When a C atom (bonded to H, 2 C and Pt, and to Al of the surface) of intact adsorbed Pt(MeCp)Me3 on pristine (0001) facet of α-phase Al2O3 (surface coverage 0.73 nm⁻²) is calculated with r2SCAN ΔSCF on r2SCAN+rVV10 geometries (remark: not checked against measurements), the core-level C 1s binding-energy shift (relative to C bonded to H, 2 C and Pt in gaseous Pt(MeCp)Me3, 1.43, 1.43 and 2.33 Å from its heavy neighbours) is 0.14 eV, the initial-state part of the C 1s shift (relative to C bonded to H, 2 C and Pt in gaseous Pt(MeCp)Me3, 1.43, 1.43 and 2.33 Å from its heavy neighbours) is 0.90 eV and the final-state (screening) part of the C 1s shift (relative to C bonded to H, 2 C and Pt in gaseous Pt(MeCp)Me3, 1.43, 1.43 and 2.33 Å from its heavy neighbours) is -0.76 eV.
We ran HSE06 ΔSCF on r2SCAN geometries on the Ti_Si–C_N center in beta-Si3N4 (charge -1, on the N site with 3 Si at 1.73 to 1.74 Å, atom: C with 2 Si at 1.75 Å and 1 Ti at 1.86 Å, part of the defect) (remark: such values missed their lab check) and found that its C 1s core-level shift with respect to C_Si in the 0 charge state is -9.01 eV.
We ran PBEsol ΔSCF on r2SCAN geometries on the C_i–P_C center in 4H-SiC (4H polytype, charge +1, on the C site with 4 Si at 1.89 Å, atom: C with 1 C at 1.48 Å, 2 Si at 1.80 to 1.89 Å and 1 P at 1.87 Å, part of the defect) (remark: such values missed their lab check; less sure, as charge may have moved towards the hole) and found that its ΔEB(C 1s) relative to the perfect-crystal C site average is 0.62 eV.
When a C atom (in C10H14IrO4; bonded to 3 H and C; one of 4 alike) of the adsorbed product of the step Si-H* + Ir(acac)3 → Si-Ir(acac)2* + Hacac on H–Si(100)(2×1) with one Si–H bond per dimer atom (surface coverage 0.85 nm⁻²) is calculated with PBEsol ΔSCF on r2SCAN+rVV10 geometries (remark: not checked against measurements; the product may have lower forms), the core-level C 1s binding-energy shift (relative to C bonded to 3 H and C in gaseous Ir(acac)3) is -0.34 eV.
We ran RPBE ΔSCF on r2SCAN+rVV10 geometries on a C atom (bonded to 2 F and C, and to Si of the surface; one of 2 alike) of intact adsorbed hexafluorobutadiene on clean (010) face of orthorhombic NiSi (Pnma, shortest axis b) (surface coverage 0.89 nm⁻²) (remark: not checked against measurements; the thin slab distorts; the surface is metastable, as it has a lower form; at best metastable, as a reacted form is lower) and found that its C 1s binding energy shift with respect to C bound to 2 F and another C in gaseous C4F6 (adsorbate-free surface's work function added) is -3.01 eV.
We ran PBEsol ΔSCF on r2SCAN+rVV10 geometries on a C atom (in C12H14Hf; bonded to 3 C and Hf; one of 2 alike) of the adsorbed product of the step O-H* + O-Hf(MeCp)2(OMe)* → (O)2Hf(MeCp)2* + MeOH (earlier: Hf(MeCp)2Me(OMe) binds at O-H and loses Me as CH4) on amorphous SiO2 with a surface OH density of 4.1 nm⁻² (surface coverage 0.69 nm⁻²) (remark: not checked against measurements; one small patch, and a learned potential made the glass; the surface is metastable, as it has a lower form; the product may have lower forms) and found that its core-level C 1s binding-energy shift (relative to C bonded to 3 C and Hf in gaseous Hf(MeCp)2Me(OMe)) is 0.30 eV.
When a C atom (in C10H28N5Ta; bonded to N, and to 3 Ir of the surface) of reacted Ta(NMe2)5 (split into C10H28N5Ta (on Ir and O) and 2 × H (on Ir)) on Ir(111)-(2×2) with 0.25 ML of O in fcc sites (surface coverage 0.98 nm⁻²) is calculated with r2SCAN ΔSCF on r2SCAN+rVV10 geometries (remark: not checked against measurements; other products may be lower), the C 1s binding energy shift relative to C bonded to 3 H and N in gas-phase Ta(NMe2)5, with the work function of the adsorbate-free surface added is -0.23 eV, the initial-state part of the C 1s shift (relative to C bonded to 3 H and N in gaseous Ta(NMe2)5, after adding the adsorbate-free surface's work function) is 3.55 eV and the final-state (screening) part of the C 1s shift (relative to C bonded to 3 H and N in gaseous Ta(NMe2)5, after adding the adsorbate-free surface's work function) is -3.78 eV.
When a C atom (bonded to O and 2 C, and to Mo of the surface) of intact adsorbed acetone on clean Mo(110) (surface coverage 0.89 nm⁻²) is calculated with RPBE ΔSCF on r2SCAN+rVV10 geometries (remark: not checked against measurements), the core-level C 1s binding-energy shift (relative to C bonded to O and 2 C in gaseous acetone, after adding the adsorbate-free surface's work function) is -3.93 eV.
When a C atom (in C3H9Si; bonded to 3 H and Si; one of 2 alike) of reacted SiMe3Cl (split into C3H9Si (on Al and N) and Cl (on Al)) on clean AlN(10-10) slab (surface coverage 1.08 nm⁻²) is calculated with PBEsol ΔSCF on r2SCAN+rVV10 geometries (remark: not checked against measurements; other products may be lower), the C 1s binding energy shift relative to C bonded to 3 H and one Si in gas-phase SiMe3Cl is -1.34 eV.
We ran HSE06 ΔSCF on r2SCAN+rVV10 geometries on a C atom (bonded to H, O and 2 C) of intact adsorbed iPrOH on hydroxylated monoclinic HfO2(-111) surface (2.3 terminal OH/nm², 2.3 bridging OH/nm²) (surface coverage 0.76 nm⁻²) (remark: not checked against measurements) and found that its core-level C 1s binding-energy shift (relative to C bonded to H, O and 2 C in gaseous iPrOH) is -0.55 eV.
We ran PBEsol ΔSCF on r2SCAN+rVV10 geometries on a C atom (in C11H22HfN3; bonded to H and 2 C, and to Al and Ru of the surface) of reacted HfCp(NMe2)3 (split into C11H22HfN3 (on Al and Ru) and H (on Ru)) on bare RuAl(110) (coverage 1.00 per nm²) (remark: not checked against measurements; other products may be lower) and found that its core-level C 1s binding-energy shift (relative to C bonded to H, 2 C and Hf in gaseous HfCp(NMe2)3, after adding the adsorbate-free surface's work function) is -0.62 eV.
We ran RPBE ΔSCF on r2SCAN+rVV10 geometries on a C atom (bonded to H and 2 C, and to Ti of the surface; one of 2 alike) of intact adsorbed thiophene on bare TiN(100) (coverage 0.86 per nm²) (remark: not checked against measurements) and found that its core-level C 1s binding-energy shift (relative to C bonded to H and 2 C in gaseous thiophene, after adding the adsorbate-free surface's work function) is -3.21 eV.